First-principles data

Within HSE06 ΔSCF on r2SCAN+rVV10 geometries, a C atom (in C3H7AlO; bonded to 3 H and C; one of 2 alike) of the adsorbed product of the step O-AlMe(OiPr)* + H → O-Al(OiPr)* + CH4 (earlier: AlMe2(OiPr) monomer binds at O-H and loses Me as CH4) on α-cristobalite SiO2(101) with 4.9 single silanols per nm² (coverage 0.61 per nm²) (remark: not checked against measurements; the product may have lower forms) is found to have a core-level C 1s binding-energy shift (relative to C bonded to 3 H and C in gaseous AlMe2(OiPr)) of -0.35 eV.
Within PBEsol ΔSCF on r2SCAN+rVV10 geometries, a C atom (bonded to 3 H and N; one of 4 alike) of intact adsorbed Zr(NEtMe)4 on clean (0001) face of Al2O3 in the alpha phase (surface coverage 0.73 nm⁻²) (remark: not checked against measurements) is found to have a core-level C 1s binding-energy shift (relative to C bonded to 3 H and N in gaseous Zr(NEtMe)4) of -0.23 eV.
A C atom (bonded to 2 F and 2 C; one of 4 alike) of intact adsorbed octafluorocyclobutane on bare (-111) surface of monoclinic HfO2 (surface coverage 0.76 nm⁻²) was studied in r2SCAN ΔSCF on r2SCAN+rVV10 geometries (remark: not checked against measurements), where its core-level C 1s binding-energy shift (relative to C bonded to 2 F and 2 C in gaseous C4F8) equals -0.33 eV, its initial-state part of the C 1s shift (relative to C bonded to 2 F and 2 C in gaseous C4F8) equals 0.58 eV and its final-state (screening) part of the C 1s shift (relative to C bonded to 2 F and 2 C in gaseous C4F8) equals -0.91 eV.
A C atom (in C6H16NSi; bonded to H, N and 2 C; one of 2 alike) of reacted SiH3(NiPr2) (split into C6H16NSi (on Cu) and H (on Cu)) on clean Cu(111) surface (surface coverage 1.14 nm⁻²) was studied in PBEsol ΔSCF on r2SCAN+rVV10 geometries (remark: not checked against measurements; other products may be lower; the hole is probably overscreened in this small cell; a charge-transfer final state, so the main line may lie higher), where its core-level C 1s binding-energy shift (relative to C bonded to H, N and 2 C in gaseous SiH3(NiPr2), after adding the adsorbate-free surface's work function) equals -0.40 eV.
Within PBEsol ΔSCF on r2SCAN+rVV10 geometries, a C atom (bonded to 3 H and O) of intact adsorbed MeOH on clean Mo(110) surface (surface coverage 0.89 nm⁻²) (remark: not checked against measurements; at best metastable, as a reacted form is lower) is found to have a core-level C 1s binding-energy shift (relative to C bonded to 3 H and O in gaseous MeOH, after adding the adsorbate-free surface's work function) of -1.29 eV.
Within PBEsol ΔSCF on r2SCAN+rVV10 geometries, a C atom (bonded to 3 H and Al; one of 3 alike) of intact adsorbed AlMe3 on OH/H-terminated Si(100)-(2×1) (one of each per dimer, all OH on the same side of the dimer row) (surface coverage 0.85 nm⁻²) (remark: not checked against measurements; at best metastable, as a reacted form is lower) is found to have a core-level C 1s binding-energy shift (relative to C bonded to 3 H and Al in gaseous AlMe3) of -2.32 eV.
Within PBEsol ΔSCF on r2SCAN+rVV10 geometries, a C atom (bonded to 2 H, C and Zn, and to Zn of the surface) of intact adsorbed ZnEt2 on bare non-crystalline InGaZnO4 (surface coverage 0.86 nm⁻²) (remark: not checked against measurements; one small patch, and a learned potential made the glass; at best metastable, as a reacted form is lower) is found to have a core-level C 1s binding-energy shift (relative to C bonded to 2 H, C and Zn in gaseous ZnEt2) of 0.72 eV.
Within RPBE ΔSCF on r2SCAN+rVV10 geometries, a C atom (in C4HF6; bonded to 2 F and C) of reacted hexafluorobutadiene (turned into C4HF6 (with H from the slab, on Ru)) on Ru(0001), with a full layer of H in fcc hollows (coverage 0.99 per nm²) (remark: not checked against measurements; other products may be lower) is found to have a core-level C 1s binding-energy shift (relative to C bonded to 2 F and C in gaseous C4F6, after adding the adsorbate-free surface's work function) of -2.81 eV.
A C atom (in C5H7O2; bonded to O and 2 C; one of 2 alike) of reacted acetylacetone (enol) (split into C5H7O2 (on In) and H (on O)) on bare bixbyite In2O3(111) (coverage 0.56 per nm²) was studied in HSE06 ΔSCF on r2SCAN+rVV10 geometries (remark: not checked against measurements; other products may be lower; less sure, as electrons probably drifted into a level that the hole pulls down), where its core-level C 1s binding-energy shift (relative to C bonded to O and 2 C in gaseous Hacac, 1.31, 1.38 and 1.49 Å from its heavy neighbours) equals -0.53 eV.
Within RPBE ΔSCF on r2SCAN+rVV10 geometries, a C atom (in CH3Ga; bonded to 3 H and Ga) of reacted GaMe3 (split into CH3Ga (on Co) and 2 × CH3 (on Co)) on bare Co(0001) (coverage 1.19 per nm²) (remark: not checked against measurements; other products may be lower; the hole is probably overscreened in this small cell) is found to have a core-level C 1s binding-energy shift (relative to C bonded to 3 H and Ga in gaseous GaMe3, after adding the adsorbate-free surface's work function) of -0.77 eV.
A C atom (bonded to H and 2 C) of intact adsorbed acetylacetone (enol) on OH-terminated m-ZrO2(-111) (4.5 bridging OH nm⁻²) (surface coverage 0.75 nm⁻²) was studied in HSE06 ΔSCF on r2SCAN+rVV10 geometries (remark: not checked against measurements; at best metastable, as a reacted form is lower; a bond of the surface opens), where its core-level C 1s binding-energy shift (relative to C bonded to H and 2 C in gaseous Hacac) equals -0.87 eV.
Within RPBE ΔSCF on r2SCAN+rVV10 geometries, a C atom (bonded to 3 H and C; 3.6 Å above the adsorbate-free surface's top heavy atom) of intact adsorbed AlEt3 on clean NiSi(010) surface (indexed in Pnma with b as the shortest axis) (surface coverage 0.89 nm⁻²) (remark: not checked against measurements; the thin slab distorts; the surface is metastable, as it has a lower form; at best metastable, as a reacted form is lower) is found to have a core-level C 1s binding-energy shift (relative to C bonded to 3 H and C in gaseous AlEt3, after adding the adsorbate-free surface's work function) of -1.52 eV.
A C atom (bonded to H and 2 C, and to Ti of the surface) of intact adsorbed MgCp2 on bare C54-TiSi2(001) (coverage 0.64 per nm²) was studied in RPBE ΔSCF on r2SCAN+rVV10 geometries (remark: not checked against measurements; the thin slab distorts; the surface is metastable, as it has a lower form; partly dissociated, with a bond stretched by over 18%), where its core-level C 1s binding-energy shift (relative to C bonded to H, 2 C and Mg in gaseous MgCp2, after adding the adsorbate-free surface's work function) equals -2.15 eV.
Within PBEsol ΔSCF on r2SCAN+rVV10 geometries, a C atom (in C2H4O; bonded to 3 H and C) of reacted MeCHO (turned into C2H6NO (with NH2 from the slab, on Si)) on (0001) face of beta-Si3N4 bearing 6.0 NH2 and 6.0 NH species per square nanometre (surface coverage 0.67 nm⁻²) (remark: not checked against measurements; other products may be lower) is found to have a core-level C 1s binding-energy shift (relative to C bonded to 3 H and C in gaseous MeCHO) of -2.42 eV.
A C atom (in C3H5O; bonded to O and C, and to Co of the surface) of reacted EtCOOH (split into C3H5O (on Co and Si) and OH (on Si)) on bare CoSi2(111), ending in a Si-Co-Si trilayer (coverage 0.91 per nm²) was studied in RPBE ΔSCF on r2SCAN+rVV10 geometries (remark: not checked against measurements; other products may be lower), where its core-level C 1s binding-energy shift (relative to C bonded to 2 O and C in gaseous EtCOOH, after adding the adsorbate-free surface's work function) equals -4.63 eV.
Within RPBE ΔSCF on r2SCAN+rVV10 geometries, a C atom (bonded to 2 H and 2 C) of intact adsorbed EtCOOH on clean Rh(111) surface (surface coverage 1.01 nm⁻²) (remark: not checked against measurements; the hole is probably overscreened in this small cell; a charge-transfer final state, so the main line may lie higher) is found to have a core-level C 1s binding-energy shift (relative to C bonded to 2 H and 2 C in gaseous EtCOOH, after adding the adsorbate-free surface's work function) of -0.51 eV.